Computed values

DFT-r2SCAN run on N dangling bond + F, backed by two Si, near the interface of Si3N4 on polar Al0.25Ga0.75N faces, 1.8 Å deep in a-Si3N4 on N-face Al0.25Ga0.75N (000-1), interface 2 (remark: one site in one model; the site was built around H, so may be tight; a lower structure may be missing; the passivant doesn't stay bonded at the defect; the defect moves or rebonds away from this site; not checked against measurements) finished: binding energy (positive if bound) relative to interstitial F 4.7 Å into the amorphous Si3N4 (Fermi level at mid-gap of Al0.25Ga0.75N) = -0.54 eV, binding energy (positive if bound) relative to interstitial F 4.7 Å into the amorphous Si3N4 (Fermi level at the CBM of Al0.25Ga0.75N) = -0.54 eV